Simulation summary

Task: estimate the PBEsol on HSE06 bands with spin–orbit coupling result for ZnCdSSe (Pmm2) (-1.2% (001) biaxial strain).
Answer: isotropic average of the electron mobility at T = 300 K 524.3 cm²/(V s), μn (∥ strain plane, avg., 300 K) 524.4 cm²/(V s), electron mobility perpendicular to the strained plane at 300 K 524.0 cm²/(V s), isotropically averaged hole mobility (T = 300 K) 64.25 cm²/(V s), μp (∥ strained plane, avg., 300 K) 74.30 cm²/(V s) and hole drift mobility perpendicular to the plane of strain (T = 300 K) 44.17 cm²/(V s)

Task: estimate the PBEsol on HSE06 bands with spin–orbit coupling result for Ga3PAs2 (P3m1) (+0.5% [0001] uniaxial strain).
Answer: isotropic average of the electron mobility at T = 300 K 4887 cm²/(V s), μe along the stress axis at 300 K 4864 cm²/(V s), μn (⊥ stress, avg., 300 K) 4898 cm²/(V s), isotropically averaged hole mobility (T = 300 K) 572.6 cm²/(V s), μp (∥ stress, 300 K) 189.6 cm²/(V s) and average hole mobility perpendicular to the stress at 300 K 764.1 cm²/(V s)